formula	space group	case	theory	theoretical band gap [eV]	experiment
HgPb2Br4	C2/m	(001) surface, 21.7 Å film	HSE	2.57	-
La5FeAg2	Pbam	(010) surface, 18.3 Å film	HISS+SOC	0.00	-
AuPt2Sr6	#162	(11-20) facet, d_slab = 11.1 Å	HSE	0.00	-
InRuMg2	#194	(0001) facet, d_slab = 4.2 Å	GGA-PBEsol	0.00	-
TlIO4	I41/a	-	DFT-LDA	2.48	-
ZnHgS2	#26	(010) facet, d_slab = 20.7 Å	HSE	1.83	-
Ag2Se	Pnma	(010) surface, 9.6 Å film	HISS+SOC	1.82	bulk Ag2Se (phase not stated): band gap = 0.15 eV (298 K, direct)
ZnAu2Ca2	#127	(100) facet, d_slab = 3.7 Å	GGA-PBEsol	0.00	-
SnFeRuZr	#216	(110) facet, d_slab = 4.4 Å	GGA-PBEsol	0.00	-
Zn4BeS5	#160	(11-20) facet, d_slab = 5.6 Å	HSE	3.54	-
PdCoLaSb2	#129	-	HSE	0.00	-
ZrCo2P2	-	(100) film, about 7 Å thick (on the ordered crystal's own axes), with Ni for the outermost Co	HSE	0.00	-
ZrHf4S5Se5	#8	ultrathin sheet, 1 monolayer	mBEEF	1.18	-
Al2InP2Sb	#119	(100) facet, d_slab = 4.1 Å	GW (G0W0 from r2SCAN)	3.09	-
MnPtFe10	P1	-	HSE12s	0.00	-
MoTaSe4	#6	-	HSE06+D3(BJ)	0.00	-